First-principles data

r2SCAN gives Mg3Ag2Ga9 (Immm) a density of states within about 0.4 eV of the Fermi level of 0.258 states/eV per atom.
PBEsol predicts that Ta2NiRh3 (C2) has a density of states within about 0.4 eV of the Fermi level of 1.007 states/eV per atom.
HISS gives Lu substituting for Sn in Ta3Sn (Pm-3n) (1 in 8) a density of states within about 0.4 eV of the Fermi level of 0.682 states/eV per atom.
MVS gives SrAg2GaSn (Imm2) a density of states within about 0.4 eV of the Fermi level of 0.393 states/eV per atom.
HSE06 gives Ti2NbPd8 (C2/m) a density of states within about 0.4 eV of the Fermi level of 0.395 states/eV per atom.
PBEsol predicts that V_Co⁰ (site 2 of 5) in Co7Ni5 (Pmm2) (cell size N_atoms = 36) has a density of states within about 0.4 eV of the Fermi level of 1.178 states/eV per atom, a spin polarisation near the Fermi level of -63.52 %, a net spin moment of the cell of 42.81 μB and a largest spin moment on one atom of 1.740 μB.
LDA gives Sn4S4Te3Se (Pm) a density of states within about 0.4 eV of the Fermi level of 0.222 states/eV per atom.
HSE06 gives a neutral Ge vacancy in Y3AgAl3Ge2 (P31m) (27-atom cell) a density of states within about 0.4 eV of the Fermi level of 0.353 states/eV per atom.
HSEsol predicts that La2Lu2Co2Sn5 (Cm) has a density of states within about 0.4 eV of the Fermi level of 0.438 states/eV per atom and an energy of mixing from Lu4Co2Sn5 and La4Co2Sn5 in the C2/m structure of 23.65 meV/atom.
optB88-vdW predicts that VMo5Ge2 (P-4m2) has a density of states within about 0.4 eV of the Fermi level of 0.524 states/eV per atom.
r2SCAN-L gives Ni substituting for Al in Mo3Al2C (P4132) (1 in 8) a density of states within about 0.4 eV of the Fermi level of 0.623 states/eV per atom.
HSE06 predicts that Zr3AlN (Cmcm) has a density of states within about 0.4 eV of the Fermi level of 0.416 states/eV per atom.
r2SCAN predicts that a neutral Sc vacancy (11-fold site) in Sc5Sn2Sb (I4/mcm) (32-atom cell) (remark: doubtful: the average over energy may be far from the value at the Fermi level itself, and can even change the other way) has a density of states within about 0.4 eV of the Fermi level of 1.003 states/eV per atom.
rev-vdW-DF2 gives Ti3Te2Se (C2/m) (remark: doubtful: it relaxed to a cell whose proportions differ from the given one's by over 8%) a density of states within about 0.4 eV of the Fermi level of 0.781 states/eV per atom and an energy of mixing from TiTe and TiSe in the P4/nmm structure of 9.370 meV/atom.
r2SCAN+rVV10 predicts that Y2IrRh (P4/mmm) has a density of states within about 0.4 eV of the Fermi level of 0.391 states/eV per atom.
r2SCAN+rVV10 predicts that a neutral Cu-on-Co antisite in CoNi3Cu4 (P4mm) (32-atom cell) has a density of states within about 0.4 eV of the Fermi level of 0.721 states/eV per atom, a spin polarisation near the Fermi level of -57.09 %, a net spin moment of the cell of 12.72 μB and a largest spin moment on one atom of 2.076 μB.
HSE06 predicts that B13C2 (R-3m) has a density of states within about 0.4 eV of the Fermi level of 0.175 states/eV per atom.
PBEsol gives a neutral P vacancy in Y8GaP3Se4 (R-3m) (32-atom cell) a density of states within about 0.4 eV of the Fermi level of 0.368 states/eV per atom.
r2SCAN+SOC predicts that NbMo11Al4 (I-42m) has a density of states within about 0.4 eV of the Fermi level of 0.395 states/eV per atom.
LAK gives AlTaNbW5 (Pm) a density of states within about 0.4 eV of the Fermi level of 0.526 states/eV per atom.
optB86b-vdW predicts that a neutral Ge interstitial in GeNb2SiSb2 (P-4m2) (24-atom cell) has a density of states within about 0.4 eV of the Fermi level of 0.417 states/eV per atom.
BEEF-vdW gives Nb_Ta (next to 12 Co, 3 Ta and 1 W) in Ta2WMoCo8 (P3m1) (substitution level 1/6) a density of states within about 0.4 eV of the Fermi level of 1.475 states/eV per atom, a spin polarisation near the Fermi level of -17.95 %, a net spin moment of the cell of 20.43 μB and a largest spin moment on one atom of 1.275 μB.
r2SCAN predicts that In_Al⁰ (site 4 of 4) in In2Al2N3Sb (Pm) (cell size N_atoms = 32) has a density of states within about 0.4 eV of the Fermi level of 0.117 states/eV per atom.
HSE06 gives Sn2Si5C4Ge3 (Cm) a density of states within about 0.4 eV of the Fermi level of 0.088 states/eV per atom.
optB86b-vdW gives Mg5Rh4Ga2 (P-1) a density of states within about 0.4 eV of the Fermi level of 0.273 states/eV per atom.
HSE06 predicts that Ti2V2Cu (Fmmm) has a density of states within about 0.4 eV of the Fermi level of 0.796 states/eV per atom.
r2SCAN+D3(BJ) predicts that orthorhombic WTe2 has a density of states within about 0.4 eV of the Fermi level of 0.222 states/eV per atom.
mBEEF gives Ta3Nb4N7 (Amm2) a density of states within about 0.4 eV of the Fermi level of 0.100 states/eV per atom.
r2SCAN+D3(BJ) predicts that NiAs-type IrSn (P63/mmc) has a density of states within about 0.4 eV of the Fermi level of 0.382 states/eV per atom.
PBEsol gives Sn_Bi (8-fold site) in CaCuBi2 (P4/nmm) (substitution level 1/16) a density of states within about 0.4 eV of the Fermi level of 0.445 states/eV per atom.
WC predicts that Ni_Ru in Mg3Ru2Ga3 (P-62m) (substitution level 1/6) has a density of states within about 0.4 eV of the Fermi level of 0.482 states/eV per atom.
PBEsol predicts that CuFe2Ge2 (Pmma) (remark: doubtful) has a density of states within about 0.4 eV of the Fermi level of 0.737 states/eV per atom, a spin polarisation near the Fermi level of -12.07 % and a largest spin moment on one atom of 1.101 μB.